compound & symmetry & functional & result \\
\hline
Ag3CsF6 & P1 & DFT (r2SCAN) & electron effective mass 0.86 electron masses \\
Al2Ba4NaB8O18Cl3 & P4_2nm & DFT (r2SCAN) & field gradient Vzz (Na) -1.19 ×10²¹ V/m²; field gradient's asymmetry (Na) 0.23; quadrupole coupling size (Na) 3.00 MHz; highest NQR line (Na) 1.51 MHz; field gradient Vzz (Ba) 9.33 ×10²¹ V/m²; field gradient's asymmetry (Ba) 0.91 \\
PtTa2S6 & C2/m & hybrid DFT (HSE06) & theoretical band gap with spin-orbit coupling 0.00 eV \\
K3AtBr2 & P-3m1 & r2SCAN+rVV10 & theoretical band gap 3.60 eV \\
BiPd6Mn & P4/mmm & DFT (r2SCAN) & formation energy -0.31 eV per atom \\
Pb4KCs3 & Cmcm & DFT (r2SCAN) & volume 49.1 Å³ per atom \\
GaAg2Sr4 & R-3m & DFT (r2SCAN) & mean interband ε2 from 800 to 2500 nm 36 \\
Na2OsO5 & Cc & DFT (r2SCAN) & energy above hull 0.0 meV/atom; cohesive energy 4.47 eV/atom; density 4.70 g/cm³; formation energy with spin-orbit coupling -1.408 eV/atom \\
MoBrCl3 & P-1 & r2SCAN+U+rVV10 & magnetic moment 0.00 μB per atom \\
Ga3Ir4HfY2 & P-4m2 & DFT (r2SCAN) & mean interband ε2 from 800 to 2500 nm 31 \\
Cu2PdMg3 & P-3m1 & DFT (r2SCAN) & interband ε2 (0.5 eV) 32; interband ε2 (0.75 eV) 32; interband ε2 (1 eV) 11; interband ε2 (1.25 eV) 6.8; interband ε2 (1.5 eV) 7.1; interband ε2 (2 eV) 11 \\
ZnNi4 & R-3m & DFT (r2SCAN) & field gradient Vzz (Zn) -3.71 ×10²¹ V/m²; field gradient's asymmetry (Zn) 0.00; quadrupole coupling size (Zn) 11.0 MHz; highest NQR line (Zn) 3.29 MHz \\